{"formula": "Sr2MgZn", "sg": "P4mm, #99", "xc": "DFT (PBEsol)", "elastic constant C13 [GPa]": 17.08, "elastic constant C33 [GPa]": 33.89, "elastic constant C44 [GPa]": 11.72, "Drude plasma energy (mean over directions) [eV]": 3.673, "Drude plasma energy (in the basal plane) [eV]": 3.682, "Drude plasma energy (along c) [eV]": 3.655}
{"formula": "BaCaO2", "sg": "P63/mmc", "xc": "HISS", "elastic constant C13 [GPa]": 49.90, "elastic constant C33 [GPa]": 202.0, "elastic constant C44 [GPa]": 48.05, "Poisson's ratio (Hill average)": 0.272, "longitudinal speed of sound in a polycrystal [km/s]": 5.639, "transverse speed of sound in a polycrystal [km/s]": 3.158}
{"formula": "RbBaP", "sg": "P63/mmc, #194", "xc": "GAM", "elastic constant C13 [GPa]": 15.58, "elastic constant C33 [GPa]": 26.66, "elastic constant C44 [GPa]": 23.14, "Poisson's ratio (Hill average)": 0.255, "longitudinal speed of sound in a polycrystal [km/s]": 3.226, "transverse speed of sound in a polycrystal [km/s]": 1.850}
{"formula": "Cd2Zn3SSe4", "sg": "R3m, #160", "xc": "DFT (PBEsol)", "elastic constant C13 [GPa]": 40.17, "elastic constant C33 [GPa]": 108.8, "elastic constant C44 [GPa]": 19.29, "Poisson's ratio (Hill average)": 0.335, "longitudinal speed of sound in a polycrystal [km/s]": 4.120, "transverse speed of sound in a polycrystal [km/s]": 2.052}
{"formula": "CsRbCa2As2", "sg": "P4mm, #99", "xc": "DFT (PBEsol)", "elastic constant C13 [GPa]": 15.13, "elastic constant C33 [GPa]": 35.46, "elastic constant C44 [GPa]": 6.20, "Poisson's ratio (Hill average)": 0.287, "longitudinal speed of sound in a polycrystal [km/s]": 3.231, "transverse speed of sound in a polycrystal [km/s]": 1.764}
{"formula": "CsNaCdS2", "sg": "I-4m2, #119", "xc": "DFT (PBEsol)", "elastic constant C13 [GPa]": 12.46, "elastic constant C33 [GPa]": 33.47, "elastic constant C44 [GPa]": 7.73, "Poisson's ratio (Hill average)": 0.275, "longitudinal speed of sound in a polycrystal [km/s]": 3.148, "transverse speed of sound in a polycrystal [km/s]": 1.755}
{"formula": "BaIr2Ni", "sg": "R-3m, #166", "xc": "DFT (PBEsol)", "elastic constant C13 [GPa]": 17.57, "elastic constant C33 [GPa]": 156.7, "elastic constant C44 [GPa]": 10.21, "Poisson's ratio (Hill average)": 0.325}
{"formula": "MnAlH6", "sg": "R-3", "xc": "DFT (PBEsol)", "elastic constant C13 [GPa]": 22.41, "elastic constant C33 [GPa]": 80.11, "elastic constant C44 [GPa]": 26.66, "largest spin moment on one atom [μB]": 1.738, "Poisson's ratio (Hill average)": 0.275, "longitudinal speed of sound in a polycrystal [km/s]": 4.779}
{"formula": "InSbSSe2", "sg": "P3m1, #156", "xc": "HSE06+D3(BJ)", "elastic constant C13 [GPa]": 23.12, "elastic constant C33 [GPa]": 57.49, "elastic constant C44 [GPa]": 14.49, "Poisson's ratio (Hill average)": 0.307}
{"formula": "Sr3Al2O6", "sg": "I4/mmm", "xc": "DFT (PBEsol)", "elastic constant C13 [GPa]": 62.62, "elastic constant C33 [GPa]": 236.2, "elastic constant C44 [GPa]": 70.73, "Poisson's ratio (Hill average)": 0.263, "longitudinal speed of sound in a polycrystal [km/s]": 6.843, "transverse speed of sound in a polycrystal [km/s]": 3.883}
{"formula": "GaAl3SbAs3", "sg": "R3m", "xc": "DFT (PBEsol)", "elastic constant C13 [GPa]": 34.04, "elastic constant C33 [GPa]": 130.3, "elastic constant C44 [GPa]": 32.46, "Poisson's ratio (Hill average)": 0.263, "Vickers hardness (empirical estimate) [GPa]": 5.616, "longitudinal speed of sound in a polycrystal [km/s]": 5.213}
{"formula": "WCuIrRh", "sg": "I-4m2, #119", "xc": "DFT (PBEsol)", "elastic constant C13 [GPa]": 257.9, "elastic constant C33 [GPa]": 447.0, "elastic constant C44 [GPa]": 159.5, "Poisson's ratio (Hill average)": 0.318, "longitudinal speed of sound in a polycrystal [km/s]": 5.369, "transverse speed of sound in a polycrystal [km/s]": 2.775}
{"formula": "BaCoNiP2", "sg": "I-4m2, #119", "xc": "HSE06 hybrid DFT", "elastic constant C13 [GPa]": 56.21, "elastic constant C33 [GPa]": 113.0, "elastic constant C44 [GPa]": 51.90, "largest spin moment on one atom [μB]": 1.528, "Poisson's ratio (Hill average)": 0.233, "longitudinal speed of sound in a polycrystal [km/s]": 5.053}
{"formula": "Sr3Se2Te", "sg": "P-3m1, #164", "xc": "SOGGA", "elastic constant C13 [GPa]": 29.88, "elastic constant C33 [GPa]": 66.79, "elastic constant C44 [GPa]": 35.79, "Poisson's ratio (Hill average)": 0.240, "longitudinal speed of sound in a polycrystal [km/s]": 4.014, "transverse speed of sound in a polycrystal [km/s]": 2.347}
{"formula": "MgScSe2", "sg": "R-3m", "xc": "HSE06 hybrid DFT", "elastic constant C13 [GPa]": 47.81, "elastic constant C33 [GPa]": 125.1, "elastic constant C44 [GPa]": 53.64, "Poisson's ratio (Hill average)": 0.251, "longitudinal speed of sound in a polycrystal [km/s]": 5.383, "transverse speed of sound in a polycrystal [km/s]": 3.105}
{"formula": "ZnInAlTe4", "sg": "I-4, #82", "xc": "optB88-vdW", "elastic constant C13 [GPa]": 24.72, "elastic constant C33 [GPa]": 45.89, "elastic constant C44 [GPa]": 26.07, "Poisson's ratio (Hill average)": 0.253, "longitudinal speed of sound in a polycrystal [km/s]": 3.200, "transverse speed of sound in a polycrystal [km/s]": 1.839}
{"formula": "MoHf2S6", "sg": "R-3, #148", "xc": "r2SCAN+rVV10", "elastic constant C13 [GPa]": 12.09, "elastic constant C33 [GPa]": 40.74, "elastic constant C44 [GPa]": 12.56, "largest spin moment on one atom [μB]": 1.500, "Poisson's ratio (Hill average)": 0.223}
{"formula": "RbNaAg2Te2", "sg": "P-3m1", "xc": "DFT (PBEsol)", "elastic constant C13 [GPa]": 17.13, "elastic constant C33 [GPa]": 20.72, "elastic constant C44 [GPa]": 12.37, "Poisson's ratio (Hill average)": 0.272, "longitudinal speed of sound in a polycrystal [km/s]": 2.899, "transverse speed of sound in a polycrystal [km/s]": 1.621}
{"formula": "ZrPdCu", "sg": "I4mm, #107", "xc": "DFT (PBEsol)", "elastic constant C13 [GPa]": 117.1, "elastic constant C33 [GPa]": 291.5, "elastic constant C44 [GPa]": 58.90, "Drude plasma energy (mean over directions) [eV]": 4.210, "Drude plasma energy (in the basal plane) [eV]": 4.463, "Drude plasma energy (along c) [eV]": 3.652}
{"formula": "LiYS2", "sg": "P-3m1", "xc": "DFT (PBEsol)", "elastic constant C13 [GPa]": 9.11, "elastic constant C33 [GPa]": 93.94, "elastic constant C44 [GPa]": 15.39, "Poisson's ratio (Hill average)": 0.254, "longitudinal speed of sound in a polycrystal [km/s]": 5.060, "transverse speed of sound in a polycrystal [km/s]": 2.907}
{"formula": "Pb2Cd2S3Se", "sg": "R-3m, #166", "xc": "DFT (PBEsol)", "elastic constant C13 [GPa]": 52.57, "elastic constant C33 [GPa]": 100.0, "elastic constant C44 [GPa]": 36.53, "Poisson's ratio (Hill average)": 0.311, "longitudinal speed of sound in a polycrystal [km/s]": 3.844, "transverse speed of sound in a polycrystal [km/s]": 2.011}
{"formula": "PdRh2", "sg": "I4/mmm, #139", "xc": "HSE06 hybrid DFT", "elastic constant C13 [GPa]": 190.6, "elastic constant C33 [GPa]": 322.3, "elastic constant C44 [GPa]": 126.1, "Poisson's ratio (Hill average)": 0.316, "longitudinal speed of sound in a polycrystal [km/s]": 5.518, "transverse speed of sound in a polycrystal [km/s]": 2.862}
{"formula": "Ti2WCu", "sg": "P4/mmm, #123", "xc": "DFT (PBEsol)", "elastic constant C13 [GPa]": 115.5, "elastic constant C33 [GPa]": 222.0, "elastic constant C44 [GPa]": 66.08, "Poisson's ratio (Hill average)": 0.336, "longitudinal speed of sound in a polycrystal [km/s]": 5.037, "transverse speed of sound in a polycrystal [km/s]": 2.502}
{"formula": "NiAs-type CoSb", "xc": "DFT (PBEsol)", "elastic constant C13 [GPa]": 103.9, "elastic constant C33 [GPa]": 259.5, "elastic constant C44 [GPa]": 106.2, "Poisson's ratio (Hill average)": 0.286, "longitudinal speed of sound in a polycrystal [km/s]": 5.241, "transverse speed of sound in a polycrystal [km/s]": 2.868}